Crystal	Space group	Case	Method	Remark	Mean atomic volume [Å³ per atom]
Ru3Ni5	No. 65	-	GGA-PBEsol	-	11.5
NbMnAl	No. 194	-	r²SCAN	doubtful	15.7
AgPS	No. 62	-	HSE	-	20.9
Ga2Al2AsSb3	No. 25	Pmm2 ordering	GGA-PBEsol	-	27.3
Cd3Hg2SSe4	No. 160	-	MACE-MPA-0 (machine-learned potential)	-	29.8
Ta5VPd2	No. 115	-	r²SCAN	-	16.8
HfTi2Fe3Rh3Ga3	No. 44	-	HSE	-	13.4
In4BN4As	R3m	-	r²SCAN+rVV10	-	15.9